When the etch step (*O)2SiF2 + COF2(g) → (*O)SiF3 + *OCOF (COF2 breaking the Si-O back bond) on a-SiO2 with 4.1 F atoms/nm² (at the Si atom initially bonded to two F (1.56, 1.58 Å) and two O (1.60, 1.61 Å), 1.61 Å bond cleaved, 1.45 nm² surface cell) is calculated with RPBE//r2SCAN+rVV10 (remark: not checked against measurements; one patch of a glass that a learned potential made; one site of one small amorphous model; the surface is metastable, as it has a lower form), the E_ads = E(surface + reactant) − E(surface) − E(reactant) is 0.29 eV, the product energy minus the sum of the isolated reactant energies is 0.55 eV and the reaction energy ΔE at the best site identified (product minus isolated reactants) is 0.04 eV.
We ran HSE06-D3(BJ)//r2SCAN+rVV10 on the etch step (*Si)SiF3 + H2O(g) → *SiH + SiF3(OH)(g) (H2O breaking the last Si-Si back bond) on (111) surface of silicon with one H atop every top-layer Si atom (surface area of 1.15 nm² per cell) (remark: not checked against measurements) and found that its E_ads of the reactant prior to reaction (more negative = stronger binding) is -0.18 eV, its energy of reaction between the separated reactants and the separated products is -0.66 eV, its reaction energy to the adsorbed products, referenced to the separated reactants, excluding desorption is -0.94 eV and its energy to desorb the gaseous product is 0.27 eV.